Simulation summary

Compound	Space group	Case	Theory	Remark	Result
tetragonal NbHfO4	P-4m2, tetragonal	-	PBE	-	formation energy -2.87 eV/atom
hexagonal MoTiSe4	P-6m2, hexagonal	-	PBE+D3(BJ)	-	volume 20.3 Å³/atom
InAl2BN4	Pm	-	PBEsol	-	theoretical smallest direct gap 2.240 eV
cubic ordered AgI0.75Cl0.25	Pm-3m, cubic	-	LAK	-	theoretical smallest direct gap 2.806 eV
Bi6SSe2Te6	-	freestanding sheet	HSE06	doubtful	electron affinity 4.30 eV
HfNb3Si4	Pmm2	-	PBE	-	density of states within about 0.2 eV of the Fermi level 0.483 states/eV per atom
trigonal ordered WS1.75Se0.25	P3m1, trigonal	-2% uniaxial strain along [11-20]	rev-vdW-DF2	-	hole mass (harmonic mean over directions) 0.966 m_e; energy relative to the unstrained cell 5.555 meV/atom; uniaxial stress, positive in tension -4.866 GPa
tetragonal InTlTe5	I-4, tetragonal	I-4 order with 33% unlike pairs	PBE+D3(BJ)	-	energy relative to the I-4 order with 100% unlike pairs -0.927 meV/atom